DFT results

SnIr<sub>8</sub>La<sub>3</sub> (R3m, no. 160) by r²SCAN => imaginary part of the interband dielectric function at 3 eV 16, imaginary part of the interband dielectric function at 5 eV 10
Rh<sub>4</sub>HfCa<sub>3</sub> (P4/mmm, no. 123) by r²SCAN => imaginary part of the interband dielectric function at 0.5 eV 94, imaginary part of the interband dielectric function at 0.75 eV 52, imaginary part of the interband dielectric function at 1 eV 33, imaginary part of the interband dielectric function at 1.25 eV 18, imaginary part of the interband dielectric function at 1.5 eV 14, imaginary part of the interband dielectric function at 2 eV 9.3
NiScAs<sub>2</sub> (P4/nmm, no. 129) by r²SCAN => imaginary part of the interband dielectric function at 3 eV 13, imaginary part of the interband dielectric function at 5 eV 7.2
Au<sub>2</sub>Ag<sub>3</sub>Zr<sub>2</sub> (Cmmm, no. 65) by r²SCAN => imaginary part of the interband dielectric function at 3 eV 8.8, imaginary part of the interband dielectric function at 5 eV 8.0
Ag<sub>4</sub>ZrSc<sub>5</sub> (P4/mmm, no. 123) by r²SCAN => imaginary part of the interband dielectric function at 3 eV 9.1, imaginary part of the interband dielectric function at 5 eV 5.0
Sn<sub>3</sub>YBa (Cmcm, no. 63) by r²SCAN => imaginary part of the interband dielectric function at 3 eV 15, imaginary part of the interband dielectric function at 5 eV 7.2
InZn<sub>11</sub> (I4<sub>1</sub>/amd, no. 141) by r²SCAN => imaginary part of the interband dielectric function at 3 eV 10, imaginary part of the interband dielectric function at 5 eV 1.7
AlPtY<sub>4</sub> (F-43m, no. 216) by r²SCAN => imaginary part of the interband dielectric function at 3 eV 9.1, imaginary part of the interband dielectric function at 5 eV 8.2